Simulation summary

* β-Ga2O3 in C2/m, interstitial Fe, charge +1, 3 unpaired electrons: HSE06 (remark: rough, as an atom is too loosely held to be harmonic) spring constant for stretching between iron and the closest oxygen atom 17.6 eV/Å², bond-stretching force constant between iron and its 2nd closest oxygen atom 7.6 eV/Å², Fe–O stretching force constant for the 3rd nearest O atom 6.9 eV/Å², spring constant for stretching between iron and the closest gallium atom 6.6 eV/Å²